{"compound": "W(N3)6 (tungsten hexaazide)", "space_group": "P-3, no. 147", "method": "DD-r²SCANH with spin-orbit coupling", "calculated band gap [eV]": 3.97}
{"compound": "ilmenite-type ZnMnO3", "method": "HSE06", "calculated band gap [eV]": 3.37}
{"compound": "Zr4TaN5", "space_group": "I4/mmm, no. 139", "method": "r²SCAN", "calculated band gap [eV]": 0.00}
{"compound": "CsTlZnB2O5", "space_group": "P1", "method": "HSE06", "calculated band gap [eV]": 4.58}
{"compound": "As2O5 (diarsenic pentoxide)", "space_group": "C2/c, no. 15", "method": "HSE06", "calculated band gap [eV]": 3.94}
{"compound": "SnAs2O5", "space_group": "Pbcn", "method": "HSE06", "calculated band gap [eV]": 2.10}
{"compound": "MgAl2Te4", "space_group": "Pc", "method": "HSE06", "calculated band gap [eV]": 2.76}
{"compound": "NaBa5As2O", "space_group": "I4/mcm", "method": "HSE06", "calculated band gap [eV]": 0.00}
{"compound": "AgCu2TaTe4", "space_group": "P-42m, no. 111", "method": "HSE06", "calculated band gap [eV]": 1.67}
{"compound": "K2BiNbO6", "space_group": "R-3, no. 148", "method": "r²SCAN", "calculated band gap [eV]": 2.32}
{"compound": "Sr3Sn2Se5", "space_group": "C2, no. 5", "method": "r²SCAN+rVV10", "calculated band gap [eV]": 1.64}
{"compound": "PaTa", "space_group": "P4/nmm, no. 129", "method": "r²SCAN", "calculated band gap [eV]": 0.00}
{"compound": "Sm2Sn2O7 (samarium stannate)", "space_group": "Fd-3m, no. 227", "method": "r²SCAN", "remark": "4f levels left out", "calculated band gap [eV]": 3.60}
{"compound": "BaThS4", "space_group": "P21, no. 4", "method": "HSE06", "calculated band gap [eV]": 1.75}
{"compound": "ordered Mg0.25Cd0.75Te", "space_group": "I-42m, no. 121", "method": "HSE06", "calculated band gap [eV]": 2.01}
{"compound": "Ti11Mo5N15", "space_group": "I4mm, no. 107", "method": "r²SCAN", "calculated band gap [eV]": 0.00}